Within r2SCAN+rVV10, a neutral V(Li) center in K2 Li1 Sb1 (space group Cmcm) (32-atom cell, from the pure elements) (remark: doubtful: it includes the strain energy of another functional's geometry) is found to have a formation energy of 1.6 eV. Within DFT (r2SCAN), a neutral V(Se) center (next to 3 Ga and 3 In) in Ga1 In4 Se2 Te3 (space group Cm) (30-atom cell, from the pure elements) (remark: doubtful: it includes the strain energy of another functional's geometry) is found to have a formation energy of 1.4 eV. A neutral Be(i) center in Be1 H1 Sb1 Sr1 (space group P3m1) (72-atom cell, from the pure elements) was studied in r2SCAN+D4, where its formation energy equals 3.8 eV. A neutral Nb(Al) center (next to 6 Al and 6 Ti) in Al1 N1 Nb1 Ti1 (space group P-6m2) (32-atom cell, from the pure elements) was studied in DFT-PBEsol, where its formation energy equals 1.1 eV. A neutral V(O) center in N1 O1 Ti6 (space group P-31c) (64-atom cell, from the pure elements) was studied in hybrid DFT (HSE06) (remark: doubtful: it includes the strain energy of another functional's geometry), where its formation energy equals 6.0 eV. Within SevenNet-0 (machine-learned potential), a neutral O(i) center in Al1 Si1 Y1 (space group P31m) (27-atom cell, from the pure elements) is found to have a formation energy of -3.1 eV. Within DFT-PBEsol, a neutral W(Mo) center in C4 Mo1 W1 Zr2 (space group P2/m) (32-atom cell, from the pure elements) is found to have a formation energy of 0.0 eV. Within hybrid DFT (HSE06), a neutral V(Y) center in Pd7 Y1 (space group Fm-3m) (32-atom cell, Pd-rich) (remark: doubtful: it includes the strain energy of another functional's geometry) is found to have a formation energy of 0.7 eV. Within PET-OMAD-S+D3(BJ) (machine-learned potential), a neutral V(Al) center (site 3 of 3) in Al3 As8 In5 (space group Pm) (32-atom cell, from the pure elements) is found to have a formation energy of 3.3 eV. A neutral O vacancy in LuCrO4 (space group I41/amd) (36-atom cell, from the pure elements) was studied in hybrid DFT (HSE06) (remark: doubtful: it includes the strain energy of another functional's geometry), where its formation energy equals 3.1 eV. Within DFT-PBEsol, a neutral V(Ba) center in AlB2-type BaGa2 (space group P6/mmm) (24-atom cell, Ba-rich) is found to have a formation energy of 3.1 eV. Within DFT-PBEsol, a neutral V(Sb) center (site 2 of 2) in Au4 In3 Sb2 Sn3 (space group Cm) (36-atom cell, from the pure elements) (remark: doubtful) is found to have a formation energy of 0.1 eV.